{"compound": "cesium palladium telluride Cs₂PdTe₂", "space_group": "No. 71", "system": "(100) slab, d_slab = 4.1 Å", "method": "DFT (r2SCAN)", "average nearest-neighbour interatomic distance [Å]": 3.001, "distance between the top and bottom atomic planes of the slab [Å]": 2.901, "shortest nearest-neighbor distance [Å]": 2.473}
{"compound": "RuRhAl2", "space_group": "Fm-3m", "system": "(110) surface, 4.2 Å film", "method": "MVS", "work function φ [eV]": 4.7}
{"compound": "Sc₂NO", "space_group": "No. 15", "method": "r2SCAN+rVV10", "average volume per atom [Å³ per atom]": 11}
{"compound": "intermetallic Hf₈Al", "space_group": "No. 139", "system": "(001) slab, d_slab = 8.5 Å", "method": "MS-PBEl", "remark": "doubtful: it includes the strain energy of another functional's geometry", "specific surface energy [J m-2]": 1.8}
{"compound": "intermetallic Ta₃Mo", "space_group": "No. 51", "system": "(100) slab, d_slab = 6.9 Å", "method": "EAM (force field)", "specific surface energy [J m-2]": 2.1}
{"compound": "Bi₃Sb₃S₄Te₅", "space_group": "No. 1", "system": "isolated sheet, 1 ML", "method": "SCAN", "remark": "doubtful", "electron affinity [eV]": 4.3}
{"compound": "calcium oxide CaO₃", "space_group": "No. 41", "method": "DFT-PBEsol", "remark": "without LO-TO splitting", "highest optical phonon frequency at Γ [cm⁻¹]": 922}
{"compound": "titanium selenide Ti₅Se₄", "space_group": "No. 87", "method": "PBEsol+SOC", "DOS near EF (about ±0.4 eV) [states/eV per atom]": 0.743}
{"compound": "intermetallic Y₄CuSn₈", "space_group": "No. 25", "system": "point defect La_Y (site 2 of 4), sublattice concentration 1/8", "method": "rev-vdW-DF2", "DOS near EF (about ±0.4 eV) [states/eV per atom]": 0.385}
{"compound": "potassium cadmium oxide K₂CdO₂", "space_group": "No. 60", "system": "(010) slab, d_slab = 6.1 Å", "method": "DFT (r2SCAN)", "remark": "doubtful: the cells may differ in a second way, such as a distortion that only some of them made, so their differences needn't come from the stated change", "calculated E_gap [eV]": 1.0}
{"compound": "Ga₃Al₂N₂P₃", "space_group": "No. 8", "system": "(010) slab, d_slab = 7.1 Å", "method": "DFT-PBEsol", "ionization potential (IP) [eV]": 5.5}
{"compound": "scandium silver zirconium selenide ScAgZrSe₄", "space_group": "No. 74", "system": "point defect Lu_Sc, sublattice concentration 1/4", "method": "rev-vdW-DF2", "remark": "doubtful: it includes the strain energy of another functional's geometry", "substitution energy [eV]": -0.2}
{"compound": "scandium rhodium cobalt silicide ScRhCoSi₂", "space_group": "No. 119", "system": "(100) slab, d_slab = 5.8 Å", "method": "DFT-PBEsol", "DOS near EF (about ±0.2 eV) [states/eV per atom]": 0.625}
{"compound": "intermetallic Fe₈Ga", "space_group": "No. 139", "method": "DFT-PBEsol", "average volume per atom [Å³ per atom]": 11}
{"compound": "magnesium titanium carbide MgTi₂C", "space_group": "No. 160", "system": "point defect P_C, sublattice concentration 1/7", "method": "DFT-PBEsol", "substitution energy [eV]": 0.4}
{"compound": "ordered TaW₀.₅Mo₀.₅", "space_group": "No. 99", "system": "(110) slab, d_slab = 6.8 Å", "method": "DFT (r2SCAN)", "average nearest-neighbour interatomic distance [Å]": 2.722, "distance between the top and bottom atomic planes of the slab [Å]": 4.563, "shortest nearest-neighbor distance [Å]": 2.665}